{"compound": "zinc-blende ZnSe", "space_group": "F-43m, #216", "system": "Si on the Se site (Si_Se), charge q = 0, 2S = 2, n_def = 1×10²⁰ cm⁻³", "method": "r²SCAN + T-matrix and Boltzmann transport", "remark": "this method missed its lab check; leaves out scattering by the defect's spin or reorientation; rough, as its electronic state depends on the k-points", "lattice thermal conductivity at 300 K with a boundary scattering length of 20 nm [W m-1 K-1]": 3.25, "lattice thermal conductivity at 300 K with a boundary scattering length of 100 nm [W m-1 K-1]": 5.29, "lattice thermal conductivity at 300 K with a boundary scattering length of 1000 nm [W m-1 K-1]": 7.16}
{"compound": "zinc-blende GaSb", "space_group": "F-43m, #216", "system": "S on the Sb site (S_Sb), [defect] = 1×10²⁰ cm⁻³, q = +1, ignoring scattering from mobile carriers", "method": "r²SCAN + T-matrix and Boltzmann transport", "remark": "this method missed its lab check on dopants that give free carriers; the defect's scattering is probably a little low", "lattice thermal conductivity at 300 K with a boundary scattering length of 20 nm [W m-1 K-1]": 3.84, "lattice thermal conductivity at 300 K with a boundary scattering length of 100 nm [W m-1 K-1]": 8.21, "lattice thermal conductivity at 300 K with a boundary scattering length of 1000 nm [W m-1 K-1]": 16.7}
{"compound": "beta-Si₃N₄", "space_group": "P6₃/m, #176", "system": "Sr on the Si site (Sr_Si), Sr shifted off its lattice site (interstitial-like, adjacent vacancy), net defect charge -2, no phonon scattering by carriers, direction-averaged", "method": "HSE06 (partly with r²SCAN force constants) + T-matrix and Boltzmann transport", "remark": "the same calculation in r2SCAN missed its lab check on dopants that give free carriers; the defect's scattering is probably a little low; this method makes the pure crystal's conductivity far too high", "κ_ph (T = 300 K, n_def = 1 × 10¹⁷ cm⁻³) [W m-1 K-1]": 203, "300 K lattice thermal conductivity at a defect density of 1E18 cm-3 [W m-1 K-1]": 193, "k_L (300 K, defect conc. 1e19 cm⁻³) [W m-1 K-1]": 147, "lattice thermal conductivity (LTC) with 1 × 10^20 defects/cm^3 at T = 300 K [W m-1 K-1]": 62.3}
{"compound": "monoclinic Ga₂O₃", "system": "Nb on the Ga site (Nb_Ga), Ga octahedral site, q=+1, 1 unpaired e⁻, no phonon scattering by free carriers, 1E20 cm-3, axes ordered b < c < a", "method": "HSE06 (partly with r²SCAN force constants) + T-matrix and Boltzmann transport", "remark": "the same calculation in r2SCAN missed its lab check on dopants that give free carriers; the defect's scattering is probably a little low; leaves out scattering by the defect's spin or reorientation", "lattice contribution to the thermal conductivity parallel to a at 300 K [W m-1 K-1]": 11.6, "κ_ph (∥ b, T = 300 K) [W m-1 K-1]": 18.3, "lattice thermal conductivity perpendicular to the ab plane at 300 K [W m-1 K-1]": 15.5}
{"compound": "bixbyite In₂O₃", "space_group": "Ia-3, #206", "system": "Gd on the In site (Gd_In), 1 × 10²⁰ cm⁻³ neutral defects on C2 indium sites", "method": "PBEsol (partly with r²SCAN force constants) + T-matrix and Boltzmann transport", "remark": "the same calculation in r2SCAN missed its lab check", "lattice thermal conductivity at 300 K with a boundary scattering length of 20 nm [W m-1 K-1]": 3.48, "lattice thermal conductivity at 300 K with a boundary scattering length of 100 nm [W m-1 K-1]": 5.76, "lattice thermal conductivity at 300 K with a boundary scattering length of 1000 nm [W m-1 K-1]": 9.66}
{"compound": "zinc oxide", "system": "potassium substituting for zinc, charge -1, no free-carrier scattering, 1e20 defects/cm³, averaged over directions", "method": "HSE06 (partly with r²SCAN force constants) + T-matrix and Boltzmann transport", "remark": "the same calculation in r2SCAN missed its lab check on dopants that give free carriers; the defect's scattering is probably a little low", "lattice thermal conductivity at 300 K with a boundary scattering length of 20 nm [W m-1 K-1]": 9.19, "lattice thermal conductivity at 300 K with a boundary scattering length of 100 nm [W m-1 K-1]": 16.2, "lattice thermal conductivity at 300 K with a boundary scattering length of 1000 nm [W m-1 K-1]": 24.7}
{"compound": "cubic InP", "space_group": "F-43m, #216", "system": "Cr on the In site (Cr_In), neutral defect with 3 unpaired electrons", "method": "HSE06 (partly with r²SCAN force constants) + T-matrix and Boltzmann transport", "remark": "the same calculation in r2SCAN missed its lab check; leaves out scattering by the defect's spin or reorientation; rough, as its electronic state depends on the k-points; rough, as an atom is too loosely held to be harmonic", "κ_ph (T = 300 K, n_def = 1 × 10¹⁷ cm⁻³) [W m-1 K-1]": 69.9, "300 K lattice thermal conductivity at a defect density of 1E18 cm-3 [W m-1 K-1]": 61.4, "k_L (300 K, defect conc. 1e19 cm⁻³) [W m-1 K-1]": 35.9, "lattice thermal conductivity (LTC) with 1 × 10^20 defects/cm^3 at T = 300 K [W m-1 K-1]": 10.3}
{"compound": "monoclinic HfO2", "space_group": "P21/c", "system": "Co on Hf's site, charge -2, 3 unpaired electrons, no free-carrier scattering, 1e20 defects/cm³, averaged over directions", "method": "HSE06 (partly with r²SCAN force constants) + T-matrix and Boltzmann transport", "remark": "the same calculation in r2SCAN missed its lab check on dopants that give free carriers; the defect's scattering is probably a little low; leaves out scattering by the defect's spin or reorientation; the host's anharmonic force constants fit less well than usual", "lattice thermal conductivity at 300 K with a boundary scattering length of 20 nm [W m-1 K-1]": 4.87, "lattice thermal conductivity at 300 K with a boundary scattering length of 100 nm [W m-1 K-1]": 7.30, "lattice thermal conductivity at 300 K with a boundary scattering length of 1000 nm [W m-1 K-1]": 10.0}